{"formula": "TlTi6B11", "sg": "R-3m", "xc": "DFT (r2SCAN)", "E_form [eV per atom]": -1.0}
{"formula": "Ge2SeS", "sg": "R3m", "case": "(01-15) surface", "xc": "r²SCAN+rVV10", "specific surface energy [J/m^2]": 0.3}
{"formula": "BeCd2MgTe4", "sg": "I-4", "case": "hydrogen interstitial (H_{i})", "xc": "DFT-PBEsol", "partial atomic volume of a single added H atom [Å³]": -2.2, "change in total magnetization of the cell upon insertion of one H atom [μ_B]": 0.00}
{"formula": "VSn2La12KO24", "sg": "R3", "xc": "hybrid DFT (HSE06)", "theoretical band gap with SOC [eV]": 1.81}
{"formula": "MnRhZnSn", "sg": "I-4m2", "xc": "DFT (r2SCAN)", "remark": "the magnetic order is undecided", "maximum atomic magnetic moment μ_max [μ_B]": 3.91, "Js [T]": 0.75, "modulus of the electron spin polarization P(EF) [%]": 42}
{"formula": "La3Ni4", "sg": "R-3", "xc": "DFT (r2SCAN)", "B0 [GPa]": 71}
{"formula": "Ga3BAs4", "sg": "I-42m", "case": "(110) slab", "xc": "DFT (r2SCAN)", "specific surface energy [J/m^2]": 0.8}
{"formula": "Al4InLiNa2Rb8F24", "sg": "P4/mmm", "xc": "DFT (r2SCAN)", "theoretical VBM–CBM gap [eV]": 4.5}
{"formula": "La16MnIr7O48", "sg": "P-1", "xc": "DFT (r2SCAN)", "volume per atom [Å3/atom]": 15}
{"formula": "Fe6Ge2P", "sg": "P-62m", "xc": "DFT (r2SCAN)", "E_form [eV per atom]": -0.1}
{"formula": "CuAsTe", "sg": "Pnma", "case": "(100) slab", "xc": "RPBE", "Ead of O using RPBE [eV]": 1.48, "OOH adsorption energy (RPBE) [eV]": 4.29, "RPBE-calculated ΔE_ads(O) − ΔE_ads(OOH) [eV]": -2.81}
{"formula": "Bi2In3O5F5", "sg": "P-1", "case": "(-113) surface", "xc": "DFT (r2SCAN)", "specific surface energy [J/m^2]": 0.6}
{"formula": "Ta2Pb2Sr7N6", "sg": "C2", "xc": "DFT (r2SCAN)", "density [g/cm3]": 6.07, "formation energy with respect to competing phases [meV/atom]": 50, "cohesive energy [eV per atom]": 4.80}
{"formula": "Th4Mg26Bi6O43", "sg": "P-1", "xc": "r²SCAN+U", "magnetic moment [Bohr magnetons per atom]": 0.0}
{"formula": "ZnTlCsB2O5", "sg": "P21/c", "xc": "hybrid DFT (HSE06)", "theoretical VBM–CBM gap [eV]": 4.7}
{"formula": "HfTl4Se4", "sg": "P-1", "xc": "r²SCAN+rVV10", "magnetic moment [Bohr magnetons per atom]": 0.0}